Formula  Symmetry  Case  Theory  Remark  Result
β-InSe  -  neutral In vacancy, +1.5% biaxial (0001) strain, 32-atom supercell, In-rich conditions  vdW-DF-C09  doubtful: it includes the strain energy of another functional's geometry  formation energy E_f 2.53 eV
CuAl2-type NiTa2  I4/mcm, tetragonal  -  LDA  -  mean density of states in a window of roughly ±0.2 eV centred on E_F 1.014 states/eV per atom